1. nickel trialuminide (NiAl<sub>3</sub>) [Pmmm], -0.8% biaxial strain parallel to (010): PET-OMAD-S (machine-learned potential) E(ε) − E(0) 1.143 meV atom⁻¹, average in-plane normal stress (+ tensile, − compressive) -1.669 GPa
2. Hg3BiI3 [Pm], -4.5% uniaxial strain along [010]: WC E(ε) − E(0) 4.540 meV atom⁻¹, tension-positive uniaxial stress -0.769 GPa
3. Pd3Ni3GeSi5 [P4mm], -2.4% uniaxial strain along [110]: SevenNet-l3i5 (machine-learned potential) (remark: doubtful: it relaxed to a cell whose proportions differ from the given one's by over 8%) E(ε) − E(0) 4.333 meV atom⁻¹, tension-positive uniaxial stress -4.496 GPa
4. pyrite-type SiN<sub>2</sub>, biaxially strained by +2.4% in the (001) plane, cell otherwise fixed: SCAN+rVV10 E(ε) − E(0) 21.43 meV atom⁻¹, average in-plane normal stress (+ tensile, − compressive) 19.23 GPa
5. PbCd2STe2 [Imm2], +1% biaxial strain in the (001) plane: PET-OMAD-S (machine-learned potential) E(ε) − E(0) 0.563 meV atom⁻¹, average in-plane normal stress (+ tensile, − compressive) 0.263 GPa
6. RbLi3S2 [C2/m], +2.25% biaxial strain in the (100) plane, other dimensions held: LDA E(ε) − E(0) 4.177 meV atom⁻¹, average in-plane normal stress (+ tensile, − compressive) 1.490 GPa
7. Ga<sub>6</sub>TeSe<sub>2</sub>S<sub>3</sub> [P3m1], under uniaxial strain of +1.5% in the [1-100] direction: PET-OMat-S+D3(BJ) (machine-learned potential) E(ε) − E(0) 1.366 meV atom⁻¹, tension-positive uniaxial stress 1.219 GPa
8. Y<sub>4</sub>Pt<sub>3</sub>Ga [Pmm2], -1% biaxial strain parallel to (001): PET-OMAD-S (machine-learned potential) E(ε) − E(0) 1.585 meV atom⁻¹, average in-plane normal stress (+ tensile, − compressive) -1.183 GPa
9. NaLiB<sub>2</sub>C<sub>2</sub> [P-6m2], under uniaxial strain of +2% in the [0001] direction: PBEsol E(ε) − E(0) 1.980 meV atom⁻¹, tension-positive uniaxial stress 3.924 GPa
10. lapieite (CuNiSbS<sub>3</sub>), -1% biaxial strain parallel to (001): SevenNet-l3i5+D3(BJ) (machine-learned potential) (remark: doubtful: it relaxed to a cell whose proportions differ from the given one's by over 8%) E(ε) − E(0) 0.740 meV atom⁻¹, average in-plane normal stress (+ tensile, − compressive) -0.667 GPa
11. Sn<sub>6</sub>S<sub>2</sub>PoTe<sub>3</sub> [C2/m], under uniaxial strain of +1.5% in the [010] direction: PBEsol E(ε) − E(0) 0.807 meV atom⁻¹, tension-positive uniaxial stress 0.591 GPa
12. L12 TiPt<sub>3</sub>, under uniaxial strain of -0.5% in the [001] direction: PET-OMAD-S (machine-learned potential) E(ε) − E(0) 0.271 meV atom⁻¹, tension-positive uniaxial stress -1.174 GPa